Relaxed structures from a DFT study of atomic H adsorbed on Al-terminated Al3Ta(110) precovered with 21.5 H per nm²

They can include metastable forms and reference structures, such as a clean host or a free molecule. Learned potentials proposed many of the starting structures, and made any amorphous part.

A slab (Al66H31Ta18), relaxed in rev-vdW-DF2 with the first 48 atoms held:
115
Lattice="10.8783 0 0 -2.7196 12.8247 0 0 0 22.5" pbc="T T F"
Al 1.36 2.138 6
Al 4.079 2.138 6
Al 6.799 2.138 6
Al 9.518 2.138 6
Al -1.36 6.412 6
Al 1.36 6.412 6
Al 4.079 6.412 6
Al 6.799 6.412 6
Al -1.36 10.687 6
Al 1.36 10.687 6
Al 4.079 10.687 6
Al 6.799 10.687 6
Al 0 0 7.36
Ta 2.72 0 7.36
Al 5.439 0 7.36
Ta 8.159 0 7.36
Ta 0 4.275 7.36
Al 2.72 4.275 7.36
Ta 5.439 4.275 7.36
Al 8.159 4.275 7.36
Al 0 8.55 7.36
Ta 2.72 8.55 7.36
Al 5.439 8.55 7.36
Ta 8.159 8.55 7.36
Al 1.36 2.138 8.72
Al 4.079 2.138 8.72
Al 6.799 2.138 8.72
Al 9.518 2.138 8.72
Al -1.36 6.412 8.72
Al 1.36 6.412 8.72
Al 4.079 6.412 8.72
Al 6.799 6.412 8.72
Al -1.36 10.687 8.72
Al 1.36 10.687 8.72
Al 4.079 10.687 8.72
Al 6.799 10.687 8.72
Ta 0 0 10.079
Al 2.72 0 10.079
Ta 5.439 0 10.079
Al 8.159 0 10.079
Al 0 4.275 10.079
Ta 2.72 4.275 10.079
Al 5.439 4.275 10.079
Ta 8.159 4.275 10.079
Ta 0 8.55 10.079
Al 2.72 8.55 10.079
Ta 5.439 8.55 10.079
Al 8.159 8.55 10.079
Al 4.076 2.183 11.414
Al 6.822 2.185 11.396
Al 4.098 6.403 11.379
Al 1.364 10.653 11.424
Al 4.087 10.664 11.41
Al 9.532 2.129 11.522
Al 1.369 6.381 11.483
Al 6.813 6.468 11.451
Al -1.338 10.664 11.528
Al 6.802 10.682 11.511
Al 1.388 2.155 11.573
Al -1.348 6.426 11.566
Al 5.444 0.169 12.681
Al 8.252 4.215 12.735
Al 0.011 8.571 12.727
Al 5.517 8.603 12.699
Al 2.737 4.288 12.751
Ta 5.49 4.341 12.763
Ta 2.77 8.499 12.776
Ta 0.15 12.82 12.849
Ta 5.301 12.822 12.821
Al 0.007 0.02 13.028
Ta 8.17 8.565 13.125
Ta 0.033 4.337 13.17
H 6.909 4.796 13.903
H 4.18 8.075 13.935
H 1.534 12.223 13.939
H 3.95 12.454 14.038
Al 6.776 2.204 14.099
Al 4.186 2.341 14.131
Al 4.107 10.581 14.13
Al 4.128 6.205 14.203
Al 1.524 10.357 14.244
H -0.043 1.121 14.335
Al 1.437 6.603 14.267
Al 6.81 6.584 14.318
H 8.172 11.722 14.32
H 6.012 11.997 14.273
H 8.229 0.878 14.419
Al -1.33 6.588 14.377
H -0.6 12.148 14.358
H 2.985 0.864 14.453
Al 1.509 2.053 14.512
H 5.176 3.972 14.534
Al 9.463 2.238 14.584
H -0.954 4.884 14.639
H 1.052 4.892 14.587
H 2.255 8.534 14.551
Al -1.262 10.533 14.564
H 0.143 3.352 14.703
H 7.224 8.429 14.703
H 9.1 8.371 14.708
Al 6.876 10.49 14.685
H 5.467 1.634 15.117
H 3.032 2.954 15.142
H 7.789 2.949 15.161
H 5.141 9.935 15.214
H 2.823 11.037 15.229
H 2.832 6.058 15.348
H 5.399 6.816 15.343
H 8.085 6.016 15.392
H 0.111 7.055 15.354
H 0.403 10.057 15.383
H 1.307 1.751 16.063
H 9.62 1.974 16.146
H -1.547 10.778 16.114
H 6.936 10.827 16.237

A slab (Al66H31Ta18), relaxed in rev-vdW-DF2 with the first 48 atoms held:
115
Lattice="10.8783 0 0 -2.7196 12.8247 0 0 0 22.5" pbc="T T F"
Al 1.36 2.138 6
Al 4.079 2.138 6
Al 6.799 2.138 6
Al 9.518 2.138 6
Al -1.36 6.412 6
Al 1.36 6.412 6
Al 4.079 6.412 6
Al 6.799 6.412 6
Al -1.36 10.687 6
Al 1.36 10.687 6
Al 4.079 10.687 6
Al 6.799 10.687 6
Al 0 0 7.36
Ta 2.72 0 7.36
Al 5.439 0 7.36
Ta 8.159 0 7.36
Ta 0 4.275 7.36
Al 2.72 4.275 7.36
Ta 5.439 4.275 7.36
Al 8.159 4.275 7.36
Al 0 8.55 7.36
Ta 2.72 8.55 7.36
Al 5.439 8.55 7.36
Ta 8.159 8.55 7.36
Al 1.36 2.138 8.72
Al 4.079 2.138 8.72
Al 6.799 2.138 8.72
Al 9.518 2.138 8.72
Al -1.36 6.412 8.72
Al 1.36 6.412 8.72
Al 4.079 6.412 8.72
Al 6.799 6.412 8.72
Al -1.36 10.687 8.72
Al 1.36 10.687 8.72
Al 4.079 10.687 8.72
Al 6.799 10.687 8.72
Ta 0 0 10.079
Al 2.72 0 10.079
Ta 5.439 0 10.079
Al 8.159 0 10.079
Al 0 4.275 10.079
Ta 2.72 4.275 10.079
Al 5.439 4.275 10.079
Ta 8.159 4.275 10.079
Ta 0 8.55 10.079
Al 2.72 8.55 10.079
Ta 5.439 8.55 10.079
Al 8.159 8.55 10.079
Al 1.367 2.159 11.389
Al 1.363 6.38 11.423
Al 9.512 6.406 11.405
Al -1.357 10.719 11.41
Al 1.36 10.705 11.417
Al 9.529 2.089 11.469
Al 4.082 2.195 11.46
Al 4.062 6.393 11.522
Al 6.794 6.422 11.52
Al 4.07 10.685 11.549
Al 6.801 10.682 11.531
Al 6.799 2.135 11.576
Al 2.731 4.288 12.713
Al 8.103 4.388 12.725
Al -0.045 8.599 12.735
Al 2.773 12.768 12.748
Ta 2.724 0.068 12.79
Ta -0.019 4.24 12.766
Ta 2.586 8.531 12.84
Ta 8.255 8.574 12.762
Al 8.119 12.741 12.751
Al 5.462 8.547 13.049
Ta 5.442 4.289 13.121
Ta 8.168 0.043 13.244
H 9.454 3.94 13.937
H 1.365 0.605 13.961
H 4.025 0.612 14.013
H 1.258 7.995 14.011
Al -1.378 6.52 14.106
Al -1.294 10.65 14.112
Al 1.304 10.748 14.112
Al 1.352 2.404 14.207
Al 1.216 6.131 14.219
Al 9.566 2.122 14.289
H 7.868 7.644 14.293
H 3.397 7.852 14.309
Al 6.798 2.275 14.364
Al 4.068 2.365 14.357
H 5.471 7.439 14.362
H 8.216 9.346 14.43
H 5.42 9.636 14.371
H -0.022 12.134 14.444
H 0.461 4.392 14.539
H 2.58 9.377 14.464
Al 6.896 10.666 14.515
Al 4.021 6.24 14.58
Al 3.956 10.637 14.57
H 9.135 0.451 14.745
H 7.164 0.572 14.687
H 4.507 4.142 14.708
H 6.381 4.111 14.701
Al 6.767 6.222 14.663
H 5.341 11.831 14.729
H 8.514 5.624 15.076
H 0.044 10.082 15.12
H -2.32 11.452 15.115
H 2.369 11.496 15.128
H -0.079 6.82 15.223
H 8.258 2.736 15.334
H 2.349 5.781 15.337
H 5.351 1.77 15.415
H 0.091 1.853 15.352
H 2.651 2.607 15.399
H 4.294 6.489 16.132
H 4.1 10.338 16.129
H 6.738 10.434 16.083
H 6.746 6.553 16.218

A slab (Al66H31Ta18), relaxed in rev-vdW-DF2 with the first 48 atoms held:
115
Lattice="10.8783 0 0 -2.7196 12.8247 0 0 0 22.5" pbc="T T F"
Al 1.36 2.138 6
Al 4.079 2.138 6
Al 6.799 2.138 6
Al 9.518 2.138 6
Al -1.36 6.412 6
Al 1.36 6.412 6
Al 4.079 6.412 6
Al 6.799 6.412 6
Al -1.36 10.687 6
Al 1.36 10.687 6
Al 4.079 10.687 6
Al 6.799 10.687 6
Al 0 0 7.36
Ta 2.72 0 7.36
Al 5.439 0 7.36
Ta 8.159 0 7.36
Ta 0 4.275 7.36
Al 2.72 4.275 7.36
Ta 5.439 4.275 7.36
Al 8.159 4.275 7.36
Al 0 8.55 7.36
Ta 2.72 8.55 7.36
Al 5.439 8.55 7.36
Ta 8.159 8.55 7.36
Al 1.36 2.138 8.72
Al 4.079 2.138 8.72
Al 6.799 2.138 8.72
Al 9.518 2.138 8.72
Al -1.36 6.412 8.72
Al 1.36 6.412 8.72
Al 4.079 6.412 8.72
Al 6.799 6.412 8.72
Al -1.36 10.687 8.72
Al 1.36 10.687 8.72
Al 4.079 10.687 8.72
Al 6.799 10.687 8.72
Ta 0 0 10.079
Al 2.72 0 10.079
Ta 5.439 0 10.079
Al 8.159 0 10.079
Al 0 4.275 10.079
Ta 2.72 4.275 10.079
Al 5.439 4.275 10.079
Ta 8.159 4.275 10.079
Ta 0 8.55 10.079
Al 2.72 8.55 10.079
Ta 5.439 8.55 10.079
Al 8.159 8.55 10.079
Al 6.802 2.103 11.424
Al 9.526 2.114 11.41
Al -1.338 6.46 11.396
Al 6.795 6.457 11.414
Al 6.817 10.678 11.379
Al 1.363 2.132 11.511
Al 4.101 2.113 11.528
Al 1.373 6.402 11.523
Al -1.346 10.743 11.451
Al 4.088 10.657 11.482
Al 4.106 6.428 11.572
Al 1.371 10.701 11.565
Al 5.45 0.022 12.727
Al 0.078 0.051 12.699
Al 8.162 4.444 12.681
Al 0.091 8.489 12.734
Ta -0.14 4.271 12.822
Ta 5.588 4.269 12.85
Al 5.457 8.561 12.75
Ta 8.209 8.616 12.762
Ta 5.49 12.774 12.777
Al 2.726 4.294 13.027
Ta 2.73 0.015 13.126
Ta 2.751 8.611 13.16
H 6.973 3.671 13.94
H -1.252 9.072 13.904
H 6.897 12.352 13.938
H 9.386 3.904 14.036
Al 9.547 2.031 14.131
Al 9.495 6.477 14.098
Al 6.906 6.615 14.13
Al 6.964 1.806 14.246
Al 6.847 10.48 14.201
H 2.731 3.171 14.32
H 0.569 3.442 14.273
H 2.678 5.396 14.334
Al -1.349 10.86 14.318
Al 4.156 10.879 14.267
H 4.838 3.601 14.36
H 0.067 5.149 14.422
Al 1.389 10.865 14.378
H 5.705 5.139 14.454
Al 4.229 6.328 14.51
H 7.896 8.245 14.533
Al 4.177 1.985 14.561
Al 1.304 6.509 14.58
H 1.763 9.16 14.63
H 3.774 9.168 14.576
H 4.974 12.807 14.552
Al 1.437 1.937 14.686
H 2.86 7.627 14.696
H 0.942 12.646 14.708
H -0.931 12.705 14.707
H 8.186 5.911 15.119
H 5.75 7.231 15.137
H 10.58 1.381 15.214
H 8.264 2.487 15.231
H -0.367 7.227 15.154
H 5.55 10.331 15.347
H 8.117 11.091 15.343
H 5.841 1.508 15.382
H -0.073 10.29 15.393
H 2.83 11.326 15.356
H 3.892 2.227 16.112
H 4.024 6.033 16.063
H 1.462 6.25 16.142
H 1.497 2.275 16.238

A slab (Al66H31Ta18), relaxed in rev-vdW-DF2 with the first 48 atoms held:
115
Lattice="10.8783 0 0 -2.7196 12.8247 0 0 0 22.5" pbc="T T F"
Al 1.36 2.138 6
Al 4.079 2.138 6
Al 6.799 2.138 6
Al 9.518 2.138 6
Al -1.36 6.412 6
Al 1.36 6.412 6
Al 4.079 6.412 6
Al 6.799 6.412 6
Al -1.36 10.687 6
Al 1.36 10.687 6
Al 4.079 10.687 6
Al 6.799 10.687 6
Al 0 0 7.36
Ta 2.72 0 7.36
Al 5.439 0 7.36
Ta 8.159 0 7.36
Ta 0 4.275 7.36
Al 2.72 4.275 7.36
Ta 5.439 4.275 7.36
Al 8.159 4.275 7.36
Al 0 8.55 7.36
Ta 2.72 8.55 7.36
Al 5.439 8.55 7.36
Ta 8.159 8.55 7.36
Al 1.36 2.138 8.72
Al 4.079 2.138 8.72
Al 6.799 2.138 8.72
Al 9.518 2.138 8.72
Al -1.36 6.412 8.72
Al 1.36 6.412 8.72
Al 4.079 6.412 8.72
Al 6.799 6.412 8.72
Al -1.36 10.687 8.72
Al 1.36 10.687 8.72
Al 4.079 10.687 8.72
Al 6.799 10.687 8.72
Ta 0 0 10.079
Al 2.72 0 10.079
Ta 5.439 0 10.079
Al 8.159 0 10.079
Al 0 4.275 10.079
Ta 2.72 4.275 10.079
Al 5.439 4.275 10.079
Ta 8.159 4.275 10.079
Ta 0 8.55 10.079
Al 2.72 8.55 10.079
Ta 5.439 8.55 10.079
Al 8.159 8.55 10.079
Al 6.806 2.099 11.432
Al 9.535 2.104 11.406
Al -1.355 6.445 11.382
Al 6.792 6.455 11.421
Al -1.346 10.747 11.431
Al 4.083 10.674 11.443
Al 6.812 10.68 11.378
Al 1.372 2.103 11.526
Al 4.115 2.102 11.536
Al 1.365 6.381 11.533
Al 4.096 6.404 11.54
Al 1.386 10.749 11.532
Al 0.1 0.029 12.694
Al 8.153 4.428 12.681
Al 5.459 8.556 12.747
Al 2.724 12.818 12.747
Ta -0.149 4.263 12.83
Al 0.035 8.451 12.756
Ta 8.206 8.631 12.78
Ta 5.485 12.761 12.774
Ta 5.595 4.276 12.856
Ta 2.732 8.553 12.921
Al 2.73 4.262 13.004
Ta 2.759 0.002 13.271
H 1.263 9.143 13.911
H 6.883 12.321 13.936
H 6.96 3.671 13.971
H 9.365 3.837 14.004
H -1.274 9.137 13.997
Al 9.573 1.988 14.137
Al 9.504 6.456 14.067
Al 6.93 6.614 14.144
Al 6.98 1.794 14.246
H 0.564 3.377 14.234
Al 6.814 10.464 14.217
Al 4.153 10.834 14.211
Al -1.463 10.912 14.22
H 2.73 3.177 14.32
H 2.766 5.36 14.318
H 4.816 3.666 14.375
H 5.667 5.182 14.449
Al 4.228 6.427 14.446
H -0.038 5.066 14.475
Al 1.323 6.323 14.508
H 2.677 7.625 14.512
H 7.8 8.33 14.541
H 3.356 9.264 14.499
H 4.969 12.803 14.541
Al 4.222 2.03 14.564
Al 1.401 10.986 14.683
H 1.795 0.03 14.83
Al 1.471 1.942 14.785
H -0.222 7.27 14.947
H 0.962 12.789 14.851
H 5.767 7.272 15.115
H -0.278 1.367 15.243
H 8.284 2.456 15.232
H 8.237 5.964 15.169
H 5.508 10.248 15.33
H 5.853 1.533 15.393
H 8.113 11.037 15.376
H 3.025 11.382 15.369
H 3.979 6.228 16.006
H 0.891 10.177 15.978
H 3.886 2.298 16.103
H 1.447 6.167 16.087
H 1.47 2.402 16.304

A slab (Al66H30Ta18), relaxed in rev-vdW-DF2 with the first 48 atoms held:
114
Lattice="10.8783 0 0 -2.7196 12.8247 0 0 0 22.5" pbc="T T F"
Al 1.36 2.138 6
Al 4.079 2.138 6
Al 6.799 2.138 6
Al 9.518 2.138 6
Al -1.36 6.412 6
Al 1.36 6.412 6
Al 4.079 6.412 6
Al 6.799 6.412 6
Al -1.36 10.687 6
Al 1.36 10.687 6
Al 4.079 10.687 6
Al 6.799 10.687 6
Al 0 0 7.36
Ta 2.72 0 7.36
Al 5.439 0 7.36
Ta 8.159 0 7.36
Ta 0 4.275 7.36
Al 2.72 4.275 7.36
Ta 5.439 4.275 7.36
Al 8.159 4.275 7.36
Al 0 8.55 7.36
Ta 2.72 8.55 7.36
Al 5.439 8.55 7.36
Ta 8.159 8.55 7.36
Al 1.36 2.138 8.72
Al 4.079 2.138 8.72
Al 6.799 2.138 8.72
Al 9.518 2.138 8.72
Al -1.36 6.412 8.72
Al 1.36 6.412 8.72
Al 4.079 6.412 8.72
Al 6.799 6.412 8.72
Al -1.36 10.687 8.72
Al 1.36 10.687 8.72
Al 4.079 10.687 8.72
Al 6.799 10.687 8.72
Ta 0 0 10.079
Al 2.72 0 10.079
Ta 5.439 0 10.079
Al 8.159 0 10.079
Al 0 4.275 10.079
Ta 2.72 4.275 10.079
Al 5.439 4.275 10.079
Ta 8.159 4.275 10.079
Ta 0 8.55 10.079
Al 2.72 8.55 10.079
Ta 5.439 8.55 10.079
Al 8.159 8.55 10.079
Al 4.081 2.16 11.408
Al 6.808 2.166 11.392
Al 4.095 6.413 11.387
Al 1.364 10.643 11.423
Al 4.091 10.657 11.409
Al 1.376 2.111 11.541
Al 9.538 2.094 11.506
Al 1.357 6.418 11.451
Al -1.343 6.46 11.537
Al 6.813 6.479 11.473
Al -1.335 10.654 11.524
Al 6.802 10.672 11.504
Al 5.443 0.134 12.678
Al 8.2 4.154 12.748
Al 0.013 8.554 12.744
Al 5.521 8.6 12.702
Al 2.743 4.232 12.75
Ta 5.475 4.343 12.781
Ta 2.777 8.492 12.777
Ta 5.293 12.808 12.83
Ta 0.005 4.224 12.857
Ta 0.154 12.805 12.856
Al -2.712 12.801 13.002
Ta 8.165 8.57 13.117
H 6.879 4.842 13.94
H 1.395 4.937 13.917
H 9.56 4.902 14.013
H 4.175 8.078 13.95
H 1.535 12.235 13.962
H 3.942 12.436 14.042
Al 6.765 2.176 14.097
Al 4.17 2.298 14.112
Al 4.104 10.563 14.14
Al 4.101 6.234 14.201
Al 1.507 10.364 14.23
H -0.029 1.104 14.301
Al 6.84 6.606 14.335
H 8.169 11.732 14.332
H 5.987 11.969 14.279
H 8.22 0.845 14.44
Al 1.474 2.064 14.444
Al 1.349 6.754 14.412
H -0.595 12.149 14.371
H 2.95 0.862 14.462
Al 9.475 2.184 14.49
H 0.102 3.435 14.525
H 5.19 3.907 14.533
Al -1.23 6.695 14.489
Al -1.25 10.528 14.541
H 2.272 8.568 14.56
H -1.789 8.439 14.715
H 7.232 8.414 14.709
Al 6.88 10.486 14.687
H 2.98 2.997 15.035
H 5.455 1.625 15.125
H 7.82 2.957 15.094
H 5.135 9.924 15.231
H 2.812 11.022 15.225
H 2.748 6.054 15.348
H 5.41 6.8 15.347
H 8.21 6.046 15.41
H 0.409 10.044 15.392
H 1.267 1.861 16.01
H 9.653 2.057 16.066
H -1.557 10.769 16.088
H 6.935 10.823 16.239
